Calculated properties

Sc2AgAuSn2S8 in Imm2 by TPSSh → volume 22.2 Å³ per atom
TaNb3O8 in Immm by r2SCAN → volume 11.8 Å³ per atom